Computed values

orthorhombic MnAs2 (Pnnm), transition: Curie
functional: PBE linear response
Weiss constant θ from linear-response Jij: 109 K
spin-wave bandwidth (linear response): 124 meV